1. monoclinic HZO [Pc], point defect N_i, polar orthorhombic phase, Hf and Zr in alternate (001) planes, charge +2, spin 1/2, about C1 symmetry, nucleus: Zr with 6 O at 2.06 to 2.25 Å and 1 N at 2.16 Å, 2.16 Å from the atom with the most spin: r²SCAN on HSE06 geometries (remark: the isotropic part lacks core polarization; in a test radical the isotropic part was over 25% off the all-electron value) Zr-91 spin-dipolar hyperfine constant A_dip (A∥ = A_iso + 2A_dip) -0.46 MHz
2. monoclinic ZrO2 [P21/c], Cl on O's site, charge 0, spin 1/2, on the O site with 3 Zr at a mean 2.09 Å, about C1 symmetry, nucleus: Zr with 6 O at 2.10 to 2.27 Å and 1 Cl at 2.44 Å, with the most spin: DD-PBE0 on HSE06 geometries (remark: hardly checked against measurements for such a metal; the orbital term is left out, and may be large; the isotropic part lacks core polarization) Zr-91 spin-dipolar hyperfine constant A_dip (A∥ = A_iso + 2A_dip) -10.4 MHz